Calculated properties

With DFT (r2SCAN), we obtain for Al₂Ni₄La₂Ca (C2/m) a color coordinate L* of 79, an a* value of 1, a b* (CIELAB color) of 1 and a chroma (C*ab) of 1.
With DFT (r2SCAN), we obtain for AlGa₂Cu (P2₁/m) a color coordinate L* of 89, an a* value of 0.00, a b* (CIELAB color) of -1 and a chroma (C*ab) of 1.
Calculations on HfAg2Zn3 (P4/mmm) with DFT (r2SCAN) yield a color coordinate L* of 84, an a* value of 2, a b* (CIELAB color) of 19 and a chroma (C*ab) of 19.
Calculations on Ir₂Mg₂La (I4/mmm) with DFT (r2SCAN) yield a color coordinate L* of 80, an a* value of 0.00, a b* (CIELAB color) of -1 and a chroma (C*ab) of 1.
With DFT (r2SCAN), we obtain for TiHf₃C₂Se₂ (P3m1) a color coordinate L* of 71, an a* value of 6, a b* (CIELAB color) of 11 and a chroma (C*ab) of 12.
Calculations on Au₆Ca₂Sr (Immm) with DFT (r2SCAN) yield a color coordinate L* of 76, an a* value of -3, a b* (CIELAB color) of 1 and a chroma (C*ab) of 3.
With DFT (r2SCAN), we obtain for BiPd₁₅Mg₄ (P4/mmm) a color coordinate L* of 82, an a* value of 1, a b* (CIELAB color) of 0.00 and a chroma (C*ab) of 1.
With DFT (r2SCAN), we obtain for CrMnFeGa (F-43m) a color coordinate L* of 75, an a* value of -2, a b* (CIELAB color) of -1 and a chroma (C*ab) of 2.